Calculated properties

compound; symmetry; system; method; remark; result
A-La2O3; -; scandium atom occupying a lanthanum lattice site (Sc_{La}), charge +1, spin 1/2, about Cs symmetry, nucleus: O with 4 La at 2.38 to 2.46 Å, 3.0 Å from the atom with the most spin, mean of 2 alike; HSE06; -; "isotropic hyperfine interaction with the oxygen-17 nucleus -2.32 MHz; anisotropic part b of the ¹⁷O hyperfine interaction (A∥ = a_iso + 2b) -3.69 MHz; ¹⁷O nuclear quadrupole coupling e²Qq/h -0.70 MHz; asymmetry of the EFG tensor 0.27; net unpaired spin inside the atomic Voronoi polyhedron 0.019 electrons; net p-electron spin within the atom's projector augmented-wave sphere 0.018 electrons"
wurtzite ZnO; P6_3mc; copper atom occupying a zinc lattice site adjacent to lithium at an interstitial site (Cu_{Zn}–Li_{i}), charge +1, spin 1/2, about C1 symmetry, nucleus: O with 4 Zn at 1.96 to 1.98 Å, 4.87 Å from the atom with the most spin; r2SCAN on HSE06 geometries; in a test radical the isotropic part was over 25% off the all-electron value; "isotropic hyperfine interaction with the oxygen-17 nucleus -2.01 MHz; anisotropic part b of the ¹⁷O hyperfine interaction (A∥ = a_iso + 2b) -1.34 MHz"
B1 MgO; -; gallium atom occupying a magnesium lattice site adjacent to a lithium atom occupying a magnesium lattice site (Ga_{Mg}–Li_{Mg}), charge -1, spin 1/2, about C2v symmetry, nucleus: O with 5 Mg at 2.05 to 2.12 Å and 1 Ga at 2.18 Å, 2.18 Å from the atom with the most spin, mean of 2 alike; HSE06; this charge is never the stable one; "isotropic hyperfine interaction with the oxygen-17 nucleus -121 MHz; anisotropic part b of the ¹⁷O hyperfine interaction (A∥ = a_iso + 2b) -10.6 MHz; ¹⁷O nuclear quadrupole coupling e²Qq/h -1.08 MHz; asymmetry of the EFG tensor 0.01; net unpaired spin inside the atomic Voronoi polyhedron 0.075 electrons; N_s↑ − N_s↓ in the atom's PAW sphere 0.013 electrons"
monoclinic ZrO2; P2_1/c; gallium atom occupying a zirconium lattice site adjacent to a gallium atom occupying a zirconium lattice site (Ga_{Zr}–Ga_{Zr}), charge -1, spin 1/2, about C1 symmetry, nucleus: O with 1 Ga at 1.91 Å and 2 Zr at 2.10 to 2.13 Å, 2.77 Å from the atom with the most spin; HSE06; this charge is never the stable one; "isotropic hyperfine interaction with the oxygen-17 nucleus -3.19 MHz; anisotropic part b of the ¹⁷O hyperfine interaction (A∥ = a_iso + 2b) -3.40 MHz; ¹⁷O nuclear quadrupole coupling e²Qq/h -3.48 MHz; asymmetry of the EFG tensor 0.68; net unpaired spin inside the atomic Voronoi polyhedron 0.016 electrons; N_s↑ − N_s↓ in the atom's PAW sphere 0.001 electrons"
rutile GeO2; P4_2/mnm; arsenic atom occupying a germanium lattice site adjacent to a fluorine atom occupying an oxygen lattice site (As_{Ge}–F_{O}), charge +1, spin 1/2, about Cs symmetry, nucleus: O with 2 Ge at 1.88 to 1.89 Å and 1 As at 1.93 Å, 1.93 Å from the atom with the most spin, mean of 2 alike; DD-PBE0 on HSE06 geometries; this charge is never the stable one; "isotropic hyperfine interaction with the oxygen-17 nucleus -116 MHz; anisotropic part b of the ¹⁷O hyperfine interaction (A∥ = a_iso + 2b) -15.9 MHz; ¹⁷O nuclear quadrupole coupling e²Qq/h 8.21 MHz; net unpaired spin inside the atomic Voronoi polyhedron 0.098 electrons"
monoclinic HfO2; -; indium atom occupying a hafnium lattice site adjacent to an indium atom occupying a hafnium lattice site (In_{Hf}–In_{Hf}), charge -1, spin 1/2, about C1 symmetry, nucleus: O with 3 Hf at 2.04 to 2.15 Å, 2.74 Å from the atom with the most spin; DD-PBE0 on HSE06 geometries; this charge is never the stable one; "isotropic hyperfine interaction with the oxygen-17 nucleus -9.43 MHz; anisotropic part b of the ¹⁷O hyperfine interaction (A∥ = a_iso + 2b) -9.40 MHz; ¹⁷O nuclear quadrupole coupling e²Qq/h -1.24 MHz; net unpaired spin inside the atomic Voronoi polyhedron 0.053 electrons"
α-quartz SiO2; P3221; Al on Si's site next to interstitial K, charge +1, spin 1/2, about C1 symmetry, nucleus: O with 1 Si at 1.67 Å and 1 Al at 1.79 Å, with the most spin; r2SCAN on HSE06 geometries; "HSE06, which gave the structure, may spread the hole too far; in a test radical the isotropic part was over 25% off the all-electron value"; "isotropic hyperfine interaction with the oxygen-17 nucleus -67.8 MHz; anisotropic part b of the ¹⁷O hyperfine interaction (A∥ = a_iso + 2b) -80.9 MHz"
HfZrO4; Pc; scandium atom occupying a hafnium lattice site adjacent to a silicon atom occupying a hafnium lattice site (Sc_{Hf}–Si_{Hf}), polar orthorhombic phase, Hf and Zr in alternate (001) planes, charge 0, spin 1/2, about C1 symmetry, nucleus: O with 1 Si at 1.76 Å, 1 Zr at 2.50 Å and 1 Sc at 2.80 Å, with the most spin; PBEsol on HSE06 geometries; a lower, rearranged state exists; "isotropic hyperfine interaction with the oxygen-17 nucleus -29.1 MHz; anisotropic part b of the ¹⁷O hyperfine interaction (A∥ = a_iso + 2b) -92.9 MHz; ¹⁷O nuclear quadrupole coupling e²Qq/h -8.40 MHz; net unpaired spin inside the atomic Voronoi polyhedron 0.606 electrons"
sapphire (Al2O3); -; fluorine atom occupying an oxygen lattice site adjacent to a fluorine atom occupying an oxygen lattice site (F_{O}–F_{O}), charge +1, spin 1/2, about C2 symmetry, nucleus: O with 4 Al at 1.80 to 1.99 Å, 1.8 Å from the atom with the most spin, mean of 2 alike, the lower in isotropic coupling's size of 2 such; HSE06; this charge is never the stable one; "isotropic hyperfine interaction with the oxygen-17 nucleus -9.09 MHz; anisotropic part b of the ¹⁷O hyperfine interaction (A∥ = a_iso + 2b) -0.92 MHz; ¹⁷O nuclear quadrupole coupling e²Qq/h 2.19 MHz; asymmetry of the EFG tensor 0.58; net unpaired spin inside the atomic Voronoi polyhedron 0.005 electrons; N_s↑ − N_s↓ in the atom's PAW sphere 0.001 electrons"
rutile (TiO2); -; cobalt atom occupying a titanium lattice site (Co_{Ti}), charge -2, spin 3/2, about D2h symmetry, nucleus: O with 2 Ti at 1.86 to 1.87 Å and 1 Co at 2.08 Å, 2.08 Å from the atom with the most spin, mean of 4 alike; PBEsol on HSE06 geometries; -; "isotropic hyperfine interaction with the oxygen-17 nucleus -12.2 MHz; anisotropic part b of the ¹⁷O hyperfine interaction (A∥ = a_iso + 2b) -2.66 MHz; ¹⁷O nuclear quadrupole coupling e²Qq/h 1.14 MHz; net unpaired spin inside the atomic Voronoi polyhedron 0.056 electrons"
InGaZnO4; P2/m; cobalt atom occupying a gallium lattice site (Co_{Ga}), Ga and Zn ordered in rows, charge -1, spin 3/2, about Cs symmetry, nucleus: O with 2 Zn at 1.94 Å, 1 Co at 2.00 Å and 1 Ga at 2.01 Å, 2.0 Å from the atom with the most spin; r2SCAN on HSE06 geometries; in a test radical the isotropic part was over 25% off the all-electron value; "isotropic hyperfine interaction with the oxygen-17 nucleus -15.2 MHz; anisotropic part b of the ¹⁷O hyperfine interaction (A∥ = a_iso + 2b) -2.90 MHz"
rutile SnO2; -; zinc atom occupying a tin lattice site (Zn_{Sn}), charge +2, spin 2, about C2v symmetry, nucleus: O with 1 Zn at 2.08 Å and 2 Sn at 2.19 Å, 2.9 Å from the atom with the most spin, mean of 2 alike; r2SCAN on HSE06 geometries; "a lower, rearranged state exists; in a test radical the isotropic part was over 25% off the all-electron value"; "isotropic hyperfine interaction with the oxygen-17 nucleus -21.1 MHz; anisotropic part b of the ¹⁷O hyperfine interaction (A∥ = a_iso + 2b) -24.8 MHz"
beta-Ga2O3; C2/m; calcium atom occupying a gallium lattice site adjacent to an oxygen vacancy defect (Ca_{Ga}–v_{O}), charge 0, spin 1/2, on the O site with 3 Ga at a mean 1.91 Å and the Ga site with 6 O at a mean 2.00 Å, about C1 symmetry, nucleus: O with 3 Ga at 1.85 to 1.97 Å, 3.28 Å from the atom with the most spin; HSE06; this charge is never the stable one; "isotropic hyperfine interaction with the oxygen-17 nucleus -13.9 MHz; anisotropic part b of the ¹⁷O hyperfine interaction (A∥ = a_iso + 2b) -2.03 MHz; ¹⁷O nuclear quadrupole coupling e²Qq/h 4.79 MHz; asymmetry of the EFG tensor 0.49; net unpaired spin inside the atomic Voronoi polyhedron 0.024 electrons; N_s↑ − N_s↓ in the atom's PAW sphere 0.002 electrons"
hafnon (HfSiO4); -; nickel atom occupying a hafnium lattice site (Ni_{Hf}), charge 0, spin 1, about C1 symmetry, nucleus: O with 1 Si at 1.61 Å, 1 Ni at 2.04 Å and 1 Hf at 2.21 Å, 2.04 Å from the atom with the most spin; r2SCAN on HSE06 geometries; in a test radical the isotropic part was over 25% off the all-electron value; "isotropic hyperfine interaction with the oxygen-17 nucleus -28.0 MHz; anisotropic part b of the ¹⁷O hyperfine interaction (A∥ = a_iso + 2b) -3.75 MHz"